Calculated properties

Formula, Case, Functional, Remark, net areal density of Ir atoms added per cycle at 100 °C [atoms/nm²]
"three-step thermal Ir ALD on Ir(211) (cyclopentadienyliridium dicarbonyl, then O3, then H2)", "doses: 10 Pa for 2 s then 100 Pa for 10 s then 100 Pa for 10 s, with 5 s purges", a mean-field microkinetic model on optB88-vdW//rev-vdW-DF2 (worse than guessing on published processes), "this model missed its lab check; every site acts as a step edge in the model; the precursor already loosens a ligand as it lands; the model has no sink for the precursor's carbon, so any that stays limits growth; no growth of Ir; that may be false, as this functional puts deposition too far uphill; a gap in growth may be false, as a full layer can jam in the model", 0.14